Computed values

Within HSE06, the (110) surface of diamond cubic Si [Fd-3m] (13.6 Å film, hydrogen-capped) is found to have an EA of 3.49 eV.

Antimony substituting for tin (Sb$_{Sn}$) (next to 2 Si and 2 Sn) in ordered Si$_{0.5}$Ge$_{0.125}$Sn$_{0.375}$ [P2] (1-in-12 replacement) was studied in LDA (remark: doubtful), where its mean density of states in a window of roughly ±0.4 eV centred on E$_{F}$ equals 0.152 states/eV per atom.

Cd4ZnTe5 [R3m] was studied in bond-order (force field), where its G$_{VRH}$ equals 17.13 GPa, its E$_{Hill}$ equals 44.98 GPa, its c$_{11}$ equals 64.55 GPa, its c$_{12}$ equals 29.49 GPa, its c$_{13}$ equals 25.64 GPa and its c$_{33}$ equals 69.61 GPa.

Within PET-OMAD-S (machine-learned potential), Ga4AsP3 [P-43m] is found to have a G$_{VRH}$ of 41.92 GPa, an E$_{Hill}$ of 105.7 GPa, a highest zone-center phonon frequency of the computed cell of 345.9 1/cm, a GaAs–GaP mixing energy (F$\bar{4}$3m endmembers as reference) of 4.980 meV atom⁻¹, a Poisson's ratio (Hill) of 0.261 and a H$_{V}$ (empirical estimate) of 6.330 GPa.

Within PBEsol, the (001) surface of V2NbTa2C5 [Immm] (23.0 Å film) is found to have a mean nearest-neighbor separation of 2.138 Å, a slab thickness between the outermost nuclei of 21.40 Å and a shortest interatomic distance of 2.051 Å.

Within PBEsol, a (010)-oriented surface of NbMnP [Pnma] (7.1 Å thick film) is found to have a mean density of states in a window of roughly ±0.2 eV centred on E$_{F}$ of 0.905 states/eV per atom, a DOS spin polarization near E$_{F}$ of -17.67 % and a largest on-site spin moment of 2.669 μB.

The (110) surface of Cu [Fm-3m] (7.5 Å film) was studied in PBEsol (remark: doubtful), where its mean density of states in a window of roughly ±0.2 eV centred on E$_{F}$ equals 0.332 states/eV per atom.

Within PBEsol, ordered AlP$_{0.75}$As$_{0.25}$ [Amm2] is found to have a highest zone-center phonon frequency of the computed cell of 425.9 1/cm.